* amorphous In-Ga oxide (In:Ga = 2:1), In atom (bonded to 5 O; 2.29 Å from the defect) at an O vacancy (charge +2; the missing O was bonded to 4 In; nearest metals In at 2.2 Å, In at 2.3 Å, In at 2.3 Å, In at 2.5 Å and In at 3.6 Å): LAK on r2SCAN geometries (remark: such values missed their lab check, which had only other elements; a learned potential made the glass) ¹¹⁵In C_Q 106 MHz
* sapphire (Al2O3), Rh-for-Al substitution, charge -2, spin 1, about C3 symmetry, nucleus: Rh with 6 O at 2.13 to 2.27 Å, part of the defect and with the most spin: HSE06 (remark: transition-metal guests' couplings missed their lab check; the orbital term is left out, and may be large) isotropic ¹⁰³Rh hyperfine coupling a 68.0 MHz, anisotropic ¹⁰³Rh hyperfine constant b (A∥ = a + 2b) 1.47 MHz
* As on Ga's site near the interface of HfO2 on GaAs(110), 1.1 Å into the GaAs from interface 2, the lower (110) face of GaAs against HfO2, at a site bonded to 3 As + 1 O: HSE06 (remark: one site in one model; the defect moves or rebonds away from this site) net spin moment, q = -3 1 μ_B, As–As bond length, the shortest bond of the As atom, in charge state -3 2.418 Å, IAO-based partial atomic charge on As at total charge -3 0.01 e, largest atomic Hirshfeld spin population, on As, charge state -3 0.45 μ_B
* amorphous In-Ga-Zn oxide (In:Ga:Zn = 5:1:6), Zn atom (bonded to 4 O; 3.94 Å from the defect) at an O vacancy holding one H (charge -1; as H on metal; the missing O was bonded to 4 In; nearest metals In at 1.5 Å, In at 2.1 Å, In at 2.2 Å, In at 2.5 Å and Zn at 3.7 Å): LAK on r2SCAN geometries (remark: such values missed their lab check; a learned potential made the glass; it may ionize in a larger cell; metals trap two of the electrons, and in HSE06 such forms are almost never as stable as charge +1) ⁶⁷Zn C_Q 24.8 MHz
* monoclinic ordered Sc0.125Al0.875N (Cm), Bi-for-Al substitution, ordered alloy, Wyckoff position 2a, coordinated by 4 N at an average distance of 1.91 Å, chemical potentials referenced to the elemental phases: HSE06 (remark: not checked against measurements) E_f(q = -2, E_F = E_VBM) 15.57 eV
* a single Sb adatom on Ti(0001): transition-state theory on r2SCAN+rVV10 with PBEsol's prefactor (remark: this method missed its lab check on barriers) single-path hopping rate in the most favourable direction at 25 °C 4e+10 s⁻¹, single-path hopping rate in the most favourable direction at 100 °C 8.8e+10 s⁻¹
* a single Rh adatom at a B step (with a triangular microfacet) of Au(111): transition-state theory on PBEsol with r2SCAN+rVV10's prefactor (remark: the same calculation in r2SCAN+rVV10 missed its lab check on barriers; the adatom is metastable, as it's lower once it enters or rearranges the surface; functionals disagree on its spin) step-down hop rate per path at 25 °C 0.057 s⁻¹, step-down hop rate per path at 100 °C 32 s⁻¹, step-down hop rate per path at 250 °C 43000 s⁻¹, step-down hop rate per path at 400 °C 2.3e+06 s⁻¹
* MFM capacitor at V = 0 (film: Pca21 Hf0.5Zr0.5O2 (001), both electrodes: W (110)), 8 cation planes thick, ordered alloy, bcc W strained to fit the film, single domain, polarization counted from cubic fluorite, with Ga in place of all the outermost cations and 1/2 O removed for each outermost cation at its top interface, polarized toward the top interface: LDA on r2SCAN+rVV10 geometries (remark: not checked against measurements; an interface reacted) Φ_n(top interface) − Φ_n(stoichiometric top interface) -0.11 eV